Calculated properties

Q: What does r2SCAN give for the (11-20) facet of Ga<sub>2</sub>In<sub>3</sub>As<sub>5</sub> (#160) (6.3 Å thin film)?
A: The mean distance to the nearest neighbour is 2.517 Å, the distance between the film's outermost nuclei is 4.857 Å and the shortest distance between two atoms is 2.419 Å.